N12-SX run on SrCuSeF in P4/nmm, (100) face, thickness t = 4.0 Å finished: conduction band minimum below the vacuum level = 2.42 eV
TM run on AgInSiSe4 in I-4, cadmium substituting for silver, Cd doping level: 12.5% finished: computed largest eigenvalue gap in the neighborhood of the Fermi level = 1.382 eV, computed energy separation between the highest filled and lowest empty states = 0.000 eV